Simulation summary

PtSe2TaTe2 (P-3m1, #164); r²SCAN; density of states within about 0.4 eV of the Fermi level: 0.350 states/eV per atom
Sn3PtS7Te (R3m), Nb substituting for Pt, 1 in 4; r²SCAN; net spin moment of the cell: 1 μB; largest spin moment on one atom: 0.556 μB
AlGaSb2 (C222, #21), selenium-for-antimony substitution (Se_Sb), 1 in 16; HSE (remark: doubtful: the cells may differ in a second way, such as a distortion that only some of them made, so their differences needn't come from the stated change); density of states within about 0.4 eV of the Fermi level: 0.321 states/eV per atom
HgS3Te2Zn4(11-20) surface (R3m, #160), 4.1 Å film; HSE12; calculated smallest direct gap: 3.425 eV